According to MACE-MPA-0 (machine-learned potential), sodium aurate (NaAuO₂) in P-3m1, #164 has a formation energy per atom of -0.5 eV per atom. At the r²SCAN level, AgAs2 in Pa-3 (remark: doubtful: it includes the strain energy of another functional's geometry) shows a formation energy per atom of 0.2 eV per atom. At the WC level, ordered Ge₀.₂₅Si₀.₇₅O₂ in P321, #150 (P321 order with 12% unlike pairs) (remark: doubtful: it includes the strain energy of another functional's geometry) shows a formation energy per atom of -2.4 eV per atom. At the PW91 level, NaBiTe₂ in R-3m, #166 shows a formation energy per atom of -0.6 eV per atom. At the PET-OMat-S (machine-learned potential) level, ordered Zr₀.₂₅Ti₀.₇₅N in Cmmm, #65 shows a formation energy per atom of -1.7 eV per atom. According to r²SCAN+rVV10, SbBN₂ in Pmma, #51 (remark: doubtful: it includes the strain energy of another functional's geometry) has a formation energy per atom of 0.2 eV per atom. According to PW91, Sr₂ZrNbO₆ in P4/mmm, #123 (remark: doubtful: it includes the strain energy of another functional's geometry) has a formation energy per atom of -3.2 eV per atom. Experiment gives CuBiS2 (Pnma) a formation enthalpy of -138.2 kJ/mol (298 K, EMF). According to MACE-MPA-0 (machine-learned potential), CuBiS₂ in Pnma, #62 has a formation energy per atom of -0.3 eV per atom. According to GGA-PBE, HfNb3Si3Ge in Pm has a formation energy per atom of -0.6 eV per atom. According to PET-OMAD-S+D3(BJ) (machine-learned potential), InGa₃NAs₃ in Pmm2, #25 has a formation energy per atom of -0.2 eV per atom. According to GGA-PBE, PtNbS₂Se₂ in P3m1, #156 (remark: doubtful: it includes the strain energy of another functional's geometry) has a formation energy per atom of -0.4 eV per atom. At the revTPSS level, Pt₄Ni₄Ge₃Si₅ in Pm, #6 (remark: doubtful: it includes the strain energy of another functional's geometry) shows a formation energy per atom of -0.6 eV per atom. According to PBE+D3(BJ), ordered GaAs₀.₇₅P₀.₂₅ in P-43m, #215 has a formation energy per atom of -0.3 eV per atom. According to MACE-MPA-0 (machine-learned potential), MgSnO₂ in P4mm, #99 (remark: doubtful: it includes the strain energy of another functional's geometry) has a formation energy per atom of -1.9 eV per atom. According to GGA-PBE, CuZr in Cmcm (remark: doubtful: it includes the strain energy of another functional's geometry) has a formation energy per atom of -0.1 eV per atom. At the LAK level, ZnGeO2 in P4mm (remark: doubtful: it includes the strain energy of another functional's geometry) shows a formation energy per atom of -1.2 eV per atom. According to GGA-PBE, LaYRh₆Ga₄ in P6/mmm, #191 has a formation energy per atom of -0.8 eV per atom. According to PET-OMat-S (machine-learned potential), Mn2PdPtNi4 in Pmm2 has a formation energy per atom of -0.2 eV per atom. According to GGA-PBE, CuCo2Ni in I4/mmm has a formation energy per atom of 0.1 eV per atom. According to PBEsol+D3(BJ), CSi₂O₆ in C2, #5 (remark: doubtful: it includes the strain energy of another functional's geometry) has a formation energy per atom of -2.1 eV per atom. Experiment gives NiSe (phase not stated) a formation enthalpy of -74.9 kJ/mol (298 K). According to GGA-PBE, hexagonal NiSe in P63/mmc (remark: doubtful: it includes the strain energy of another functional's geometry) has a formation energy per atom of -0.1 eV per atom. At the MACE-MPA-0 (machine-learned potential) level, Y₂ZrO₅ in Cmcm, #63 shows a formation energy per atom of -3.7 eV per atom. At the PET-OMat-S (machine-learned potential) level, Ga₅AlSbAs₅ in Pm, #6 shows a formation energy per atom of -0.3 eV per atom. At the SevenNet-0 (machine-learned potential) level, Fe₂PtNi in Cmmm, #65 shows a formation energy per atom of -0.1 eV per atom.